Calculated properties

PBEsol run on AlPtMnTi (space group F-43m), Ta dopant on a Ti site (Ta_Ti), substituted fraction x = 1/8 finished: substitution energy E_sub = 1.16 eV
r²SCAN run on PbClBr (space group Pnma), (110) surface plane, 7.8-Å-thick slab finished: CBM depth below vacuum = 3.26 eV
HSE06 run on CuSrSeF (space group P4/nmm), Na dopant on a Sr site (Na_Sr), 25% Na substitution (remark: doubtful) finished: net magnetic moment of the simulation cell (spin only) = 0.000 Bohr magnetons, maximum site-projected spin moment = 0.000 Bohr magnetons
EAM (force field) run on CuPt7Ni (space group Imm2) finished: mean atomic volume = 14.0 Å³/atom
PBEsol run on La3ZnIn2 (space group P4/mmm) finished: DOS within ~0.2 eV of E_F = 0.869 states/eV per atom
PET-OMat-S (machine-learned potential) run on Co12MoTaTi2 (space group Fmm2) finished: transverse acoustic velocity v_T in polycrystalline form = 3.105 km/s, Debye temperature from elastic constants = 454.7 K
r²SCAN run on Ga7Zr3 (space group C2/m) finished: mean atomic volume = 17.5 Å³/atom
PBEsol run on Ag2Pd9Fe (space group P4/mmm), neutral H at an interstitial site (H_i), 24-atom supercell finished: DOS within ~0.4 eV of E_F = 0.903 states/eV per atom, degree of spin polarisation around E_F = -18.86 %, net magnetic moment of the simulation cell (spin only) = 9.465 Bohr magnetons, maximum site-projected spin moment = 3.305 Bohr magnetons
HSE06 run on Ga2Mn2Sc2C (space group C2/m), (010) surface plane, 4.9-Å-thick slab finished: DOS within ~0.2 eV of E_F = 0.324 states/eV per atom, degree of spin polarisation around E_F = 20.29 %, maximum site-projected spin moment = 3.577 Bohr magnetons
r²SCAN run on GaCo4Sc5 (space group P4/mmm) finished: unit cell dimension a = 3.169 Å, unit-cell parameter c = 16.16 Å, volumetric mass density = 5.426 g/cm^3, avg. NN distance r_NN = 2.722 Å, shortest interatomic distance = 2.672 Å
r2SCAN+SOC run on V2WNb3C6 (space group Pm), neutral vacant vanadium site (Va_V) (site 1 of 2), relative to the pure elements, supercell of 24 atoms (remark: doubtful: it includes the strain energy of another functional's geometry) finished: energy of formation = 4.42 eV
rVV10 run on Mo3Ta2S5Se5 (space group Cm), isolated sheet, 2L finished: cleavage energy E_cl = 0.51 J m⁻²